DFT results

monoclinic Ba₃Sr₂CaPd₃Ag₃ [No. 5] was studied in HISS, where its theoretical bandgap energy equals 0.00 eV. monoclinic PtAu₃In₂(100) surface [No. 12] (12.7 Å thick) was studied in DFT-HSE06, where its theoretical bandgap energy equals 0.00 eV. Within HISS+SOC, tetragonal TaNb₂W₃(110) surface [No. 123] (9.1 Å thick) is found to have a theoretical bandgap energy of 0.00 eV. Within PBEsol+DMFT, Mn3Al5 [P4/mmm] is found to have a theoretical bandgap energy of 0.00 eV.